First-principles data

At the PBEsol on HSE06 geometries level, N on O's site next to Ti on Hf's site in monoclinic HfO2 [P21/c] (charge +2, spin 1/2, on the O site with 3 Hf at a mean 2.08 Å, about C1 symmetry, nucleus: Hf with 7 O at 2.02 to 2.25 Å, 3.04 Å from the atom with the most spin) (remark: hardly checked against measurements for such a metal; the isotropic part lacks core polarization) shows an isotropic hyperfine coupling constant of ¹⁷⁷Hf of 32.9 MHz and a ¹⁷⁷Hf anisotropic hyperfine parameter b (A∥ = a + 2b) of 3.30 MHz.